DFT results

When orthorhombic Cd6STe5 (space group No. 21) is calculated with DFT-HSE06, the calculated electronic band gap is 1.48 eV.
We ran DSH on rhombohedral Sr2GeI6 (space group No. 166) (remark: doubtful: the k-mesh, or the interpolation on it, may be too coarse) and found that its calculated electronic band gap is 3.73 eV.
When monoclinic Al2Se3 (space group No. 9) (-2% biaxial strain in the (001) plane) is calculated with PBEsol+D3(BJ), the strain energy is 5.921 meV atom⁻¹ and the avg. in-plane stress (+ = tension) is -2.117 GPa.
We ran DFT-r2SCAN on LiGaSn2O6 (space group R3) and found that its minimum optical phonon frequency ω_min at the Γ point (imaginary modes negative) is 159.1 1/cm, its mean high-frequency relative permittivity is 3.946, its isotropically averaged refractive index n(λ → ∞) is 1.987 and its optical anisotropy Δn (ne − no) is -0.016.